| Crystal | Symmetry | Method | Magnetic moment [μB per atom] |
|---|---|---|---|
| Cs3 Mn1 O6 Rb5 | Cc | PBE+U | 0.2 |
| Hf1 S4 V1 | P-4m2 | DFT-PBE | 0.2 |